DFT results

At the VASP (PBEsol with hybrid band edges) level, WSe2 grown at 1000 °C (anion share 0.6) with Ta at a doping level of 10^19.4 cm⁻³ (remark: an upper limit) shows a log₁₀ of the charge carried by compensating defects in e per cm³ of 12.
According to VASP (PBEsol with hybrid band edges), ZnSe grown at 1000 °C (anion share 1) with Na at a doping level of 10^18 cm⁻³ has a log₁₀ of the charge carried by compensating defects in e per cm³ of 17.57 and a supersaturation expressed as a chemical potential difference of -0.0479 eV.